DFT-HSE06 run on Sr₂PtZnN in No. 123 finished: energy of formation = -0.40 eV/atom
RPA@r²SCAN run on Ti3Ru in P4/mmm finished: energy of formation = -0.33 eV/atom
DFT-HSE06 run on In5Cu in P-3m1 finished: energy of formation = 0.04 eV/atom
r²SCAN+rVV10 run on PbCd₃Se₄ in No. 8 finished: energy of formation = -0.63 eV/atom